single Ta atom on free-standing monolayer 1H-WSe<sub>2</sub> with one Se of the top layer substituted by O, adatom arriving from the upper side, at its relaxed position by r²SCAN+rVV10 (remark: this method missed its lab check) -> z (mid-plane of the sheet = 0) 2.04 angstrom